Computed values

Task: estimate the GGA-PBEsol result for L12 Ni3Pd (remark: without LO-TO splitting).
Answer: highest phonon wavenumber at q = 0 (without LO–TO splitting) 275 cm⁻¹

Task: estimate the B1WC result for magnesium boron nitride in P4/mmm, tetragonal (at 10 GPa).
Answer: calculated Eg (direct) 1.455 eV

Task: estimate the r²SCAN result for Cu2HgPbS4 in I-42m, tetragonal (at 1 GPa).
Answer: unit-cell parameter a 5.600 Å, cell parameter along the c axis 11.16 Å, density ρ 6.293 g/cm3, mean distance to the closest neighbouring atom 2.359 Å, min. S–1NN distance 2.287 Å and largest S–ligand distance in the first coordination shell 2.591 Å

Task: estimate the GGA-PBEsol result for LiIn2BiS2 in I-4m2.
Answer: stiffness matrix element C33 29.69 GPa, stiffness matrix element C44 17.11 GPa, Poisson's ratio νH in the Hill approximation 0.341, aggregate compressional wave velocity VP 3.094 km/s, vt (polycrystal) 1.520 km/s and θD^el 170.2 K

Q: What does HSE06+D3(BJ) give for Sb2Te3 in Cm?
A: The calculated bandgap is 0.28 eV.
In experiments on Sb2Te3 (R-3m), the band gap is 0.3 eV (300 K).

Task: estimate the r2SCAN+D3(BJ) result for NbS2IBr in P-1, triclinic (on the lattice of NbSe2IBr).
Answer: calculated bandgap 1.58 eV

Q: What does GGA-PBEsol give for Mg2SeTe in P4/mmm?
A: The average volume per atom is 23.1 Å^3/atom.

Q: What does r2SCAN+D3(BJ)-ATM give for Sr3Sc2O5Te in P4/mmm, tetragonal?
A: The formation enthalpy is -3.27 eV atom⁻¹.

Q: What does r²SCAN give for AuCuAl2Se4 in I-4?
A: The mh* (harmonic average over directions) is 0.470 m_0.

Q: What does r²SCAN give for La2Cu2GeAl in P-6m2, hexagonal?
A: The formation enthalpy is -0.52 eV atom⁻¹.

Task: estimate the B1WC result for Pb4CdTe2Se3 in Cm, monoclinic (remark: doubtful: it includes the strain energy of another functional's geometry).
Answer: mixing enthalpy with respect to I4/m Pb4CdTe5 and I4/m Pb4CdSe5 20.54 meV per atom

Q: What does MACE-MPA-0 (machine-learned potential) give for BaSrYAsO6 in F-43m, cubic?
A: The K0 is 134 GPa.